Simulation summary

Within r2SCAN, trigonal HfSi$_3$C$_4$ [P3m1] (external pressure of 10 GPa) is found to have a calculated minimum direct energy gap of 1.587 eV.